harmonic transition-state theory on rev-vdW-DF2 run on Al(CH3)3* → Al(CH3)2* + CH3* over Al3Sc(111) terminated by Al and Sc, Br precoverage 7.7 nm⁻², in-plane cell area 1.16 nm² (remark: this method missed its lab check on clean surfaces' barriers; may be too fast, as any rise to the separated fragments isn't counted) finished: log10 of the forward rate coefficient in s⁻¹ at 200 °C = -8.7, log10 of the forward rate coefficient in s⁻¹ at 300 °C = -5.5, log10 of the forward rate coefficient in s⁻¹ at 400 °C = -3.3, log10 of the reactive sticking coefficient at 300 °C, neglecting site blocking by the layer = -18.0
rev-vdW-DF2 run on Al(CH3)3 adsorbed on Rh(111) precovered with 1.9 acac per nm², 1.57 nm² cell, acac: acetylacetonate (remark: this method missed its lab check on clean surfaces; an adsorbed state may be short-lived; the clean surface's cell may differ in width) finished: E_ads − E_ads(clean surface), positive if weaker = 0.28 eV
r²SCAN+rVV10 run on hydroxylated wurtzite ZnO(0001), with 5.6 bridging OH per nm², surface O atom (bonded to Zn, and to Si of the adsorbate; 0.1 Å above the adsorbate-free surface's top heavy atom) beside the adsorbed product of the step O-H* + SiH(NMe2)3 → O-SiH(NMe2)2* + HNMe2, coverage 0.92 per nm² (remark: the slab has an unscreened polarization field; the product may have lower forms) finished: O-Zn bond distance = 2.05 Å, bond length between surface O and adsorbate Si = 1.60 Å
PBE0-D3(BJ)/SMD//B3LYP-D4 run on the aqueous oxidation of the Si-Si bond of SiH3-SiH3 (a cluster model of silicon) by H2O2 with HCl, 3 further explicit waters, etchant at 1 mol/L, its parts already together, multistep oxidation (remark: this method missed its lab check; in ωB97M-V/SMD it lies below a neighboring minimum, so is no barrier from that side) finished: Gibbs free energy change from the free reactants to the second transition state (Si–O bond forms as the Si–Si and O–O bonds break) at 25 °C = 127.7 kJ/mol
r²SCAN+rVV10 run on Ca-doped polar orthorhombic Hf0.75Zr0.25O2 (Pca2₁) with Ca on 3.12% of cation sites and charge-compensating vacancies on 1.56% of O sites, stress-free, one SQS (Hf23Zr8CaO63), homogeneous switching, polar layers become spacers and spacers become polar (remark: this method missed its lab check; another path to the same state is lower; real films switch at far lower fields) finished: forward intrinsic coercive field (maximum-slope estimate from the switching path) = 17.3 MV/cm, intrinsic coercive field for backward switching, from the steepest slope of the energy path = 15.6 MV/cm
r2SCAN meta-GGA run on amorphous Ga-Zn mixed oxide with a molar Ga-to-Zn ratio of 1:2, O atom (bonded to 2 Ga and 1 Zn; 2.92 Å from the defect) at an O vacancy (charge +2; the missing O was bonded to 3 Zn; nearest metals Zn at 2.1 Å, Zn at 2.7 Å, Zn at 2.7 Å, Ga at 3.2 Å and Zn at 3.3 Å) (remark: not checked against measurements; a learned potential made the glass; includes a lasting rearrangement of the glass; without the cell's charged background, about 0.2 eV higher per unit of positive charge; with the core hole its sign may differ) finished: initial-state O 1s core-level binding energy shift relative to the O average in the defect-free film = 0.05 eV, initial-state chemical shift of the O 1s XPS binding energy from the same atom's defect-free value = -0.02 eV
r²SCAN+rVV10 on rev-vdW-DF2 geometries run on pristine Ir(111), ordered monolayer of the alkyne C8H6 (R-C≡CH → RCC* + ½ H2, R = phenyl), 3.93 molecules/nm², 2 per cell (remark: not checked against measurements) finished: surface work function prior to functionalisation = 5.64 eV
PBEsol on r²SCAN geometries run on additional zirconium atom in the amorphous W36Si14N50 matrix, atom relaxed after insertion at the largest voids, unweighted mean over sites (remark: not checked against measurements; a learned potential made the glass) finished: solution energy relative to bulk Zr = -2.50 eV
LAK ΔSCF on r²SCAN geometries run on amorphous In-Ga-Zn oxide (In:Ga:Zn = 1:2:1), Ga atom (neighbours O at 1.85, 1.87, 1.88, 2.08 and 2.14 Å; nearest metal In at 2.99 Å), defect-free, quenched sample 7 (remark: not checked against measurements; a learned potential made the glass) finished: Ga 2p core-level binding energy shift relative to the Ga average in the defect-free film = 0.09 eV
DFT (PBEsol) run on rutile (101) TiO2/ZrO2 SL, 1 cation layers alternating with 3, unstressed Pc phase (remark: not checked against measurements) finished: wavenumber of the lowest-lying optic mode at the Brillouin-zone centre (48-atom cell, no LO–TO splitting) = 85 cm^-1, highest optical phonon frequency at q = 0 (48-atom cell, no non-analytical correction) = 779 cm^-1
r²SCAN-D4//ωB97X-D3(BJ) run on gas-phase dissociative ionization e⁻ + BMe3(PMe3) → BMe3⁺ + PMe3 + 2 e⁻ (remark: not checked against measurements) finished: Eth (thermochemical, 0 K) = 10.22 eV
ωB97M(2) with measured sublimation enthalpies and rev-vdW-DF2's formation energy of the solid run on reaction Ni(iPr-amd)2(g) + Al(CH3CH(CH2)CH3)3(g) → NiAl(s) + HiPr-amd(g) + 2 CH3C(CH2)CH3(g) + CH3CHCH2(g) + 2 CH3CCH(g) + CH3CN(g) + HCN(g) + 9/2 H2(g), HiPr-amd: N,N'-diisopropylacetamidine, iPr-amd: N,N'-diisopropylacetamidinate (remark: the same calculation in ωB97M-V missed its lab check) finished: enthalpy change of the reaction at 298 K = 7.25 eV
r2SCAN meta-GGA run on an SnS-type monolayer of Sn2STe (Sn and S above, Sn and Te below), in a form that is relaxed from a start with the two planes slid opposite ways, and the metals close together between the chalcogens, on the polar form's lattice (remark: not checked against measurements; the gap closes away from the polar form, so it's sensitive to the k-mesh) finished: E − E_polar = 25.93 meV per 4-atom cell
r2SCAN meta-GGA run on TiN (Fm-3m), periodically ordered alloy containing 1 Si_N per 8 N lattice sites, neutral Ti8N7Si cell of symmetry Fm-3m, in tension along [100], other stresses relaxed finished: interatomic distance of the most elongated Ti-N neighbor pair at 12.5% strain in tension = 2.330 Å, interatomic distance of the most elongated Ti-N neighbor pair at 15% strain in tension = 2.424 Å, interatomic distance of the most elongated Ti-N neighbor pair at 17.5% strain in tension = 2.537 Å, interatomic distance of the most elongated Ti-N neighbor pair at 20% strain in tension = 2.691 Å
BEEF-vdW on rev-vdW-DF2 geometries run on pristine RuAl(110), ordered monolayer of the thiol C11H25NS (R-SH → RS* + ½ H2, R = 11-aminoundecyl), 3.99 molecules/nm², 1 per cell (remark: this kind of calculation missed its lab check; r2SCAN+rVV10's magnetism here may be an artefact; such changes were mostly too negative) finished: overlayer-induced change in work function ΔW = -0.33 eV
rev-vdW-DF2 run on CH3N(CH2)CH2CH2N(CH3)CH3 adsorbed on the Al-terminated Ni2Al3(10-11) surface finished: shortest adsorbate-to-substrate C–Al bond distance = 2.08 Å, shortest adsorbate-to-substrate N–Al bond distance = 2.12 Å, longest C-N bond length in the adsorbate = 1.53 Å, intra-adsorbate C–C bond length = 1.54 Å